TaMn2Ga [No. 123] / r2SCAN (remark: doubtful: the run may have ended in a false, metastable or unconverged electronic or spin state) / density of states within about 0.4 eV of the Fermi level 0.614 states/eV per atom / spin polarisation near the Fermi level -11.65 % / largest spin moment on one atom 2.110 μB
Sn2Si5C [No. 6] / HSEsol / density of states within about 0.4 eV of the Fermi level 0.163 states/eV per atom
SrCuTeO6 [No. 149], neutral hydrogen interstitial, 27-atom simulation cell / HSE06 / density of states within about 0.4 eV of the Fermi level 0.002 states/eV per atom / net spin moment of the cell 4 μB / largest spin moment on one atom 1.103 μB
Pt5Se6Te4 [P-1] / LDA / density of states within about 0.4 eV of the Fermi level 0.342 states/eV per atom
BaSrLa2Co4O10 [No. 139] / r²SCAN+rVV10 (remark: doubtful: the run may have ended in a false, metastable or unconverged electronic or spin state) / density of states within about 0.4 eV of the Fermi level 0.472 states/eV per atom / spin polarisation near the Fermi level -73.10 % / largest spin moment on one atom 2.565 μB / energy of mixing from BaLaCo2O5 and SrLaCo2O5 in the P4/mmm structure 4.948 meV/atom
Ge5Si2C9 [No. 1] / vdW-DF3-opt1 / density of states within about 0.4 eV of the Fermi level 0.168 states/eV per atom
TaAu4 [No. 12] / r2SCAN / density of states within about 0.4 eV of the Fermi level 0.607 states/eV per atom
Nb6Mo5Al [No. 12], scandium-on-niobium substitution (next to 2 Al, 6 Mo and 6 Nb), site fraction 1/12 / HSE06 / density of states within about 0.4 eV of the Fermi level 0.569 states/eV per atom
CsCl-type MnRh, gold-on-rhodium substitution, site fraction 1/16 / SOGGA / density of states within about 0.4 eV of the Fermi level 0.752 states/eV per atom / spin polarisation near the Fermi level 61.86 % / net spin moment of the cell 66.4 μB / largest spin moment on one atom 3.489 μB
hcp elemental silver [No. 194] / r²SCAN+SOC / density of states within about 0.4 eV of the Fermi level 0.273 states/eV per atom
La5GeSe4 [No. 87], neutral missing lanthanum atom (next to 1 Ge and 5 Se), 30-atom simulation cell / rev-vdW-DF2 / density of states within about 0.4 eV of the Fermi level 0.370 states/eV per atom
palladium silicide [No. 157], indium-on-palladium substitution (11-fold site), site fraction 1/18 / r2SCAN / density of states within about 0.4 eV of the Fermi level 0.200 states/eV per atom
BaFeCoP2 [No. 119], neutral missing iron atom, 25-atom simulation cell / vdW-DF2 / density of states within about 0.4 eV of the Fermi level 0.696 states/eV per atom
Mg2RhGa [P63/mmc], Si substituting for Ga, 1 in 8 / PBEsol / density of states within about 0.4 eV of the Fermi level 0.498 states/eV per atom
Sr4Mg2In6Al7Cd [No. 5], short dopant–dopant distance / r²SCAN+rVV10 / density of states within about 0.4 eV of the Fermi level 0.256 states/eV per atom
Zr5N5O2 [C2/m], neutral Zr vacancy (next to 5 N and 1 O), 36-atom cell / HSE06 (remark: doubtful: the average over energy may be far from the value at the Fermi level itself, and can even change the other way) / density of states within about 0.4 eV of the Fermi level 0.080 states/eV per atom